Simulation summary

Within PBEsol, AlGaO₃ (Cm) (SL with (m, n) = (2, 2)) is found to have a crystal density of 3.492 g cm⁻³, a mean distance to the closest neighbouring atom of 1.762 Å, an a of 5.593 Å, a lattice parameter b of 9.823 Å, a cell length c of 10.02 Å and a lattice angle β of the conventional cell of 90.06 °.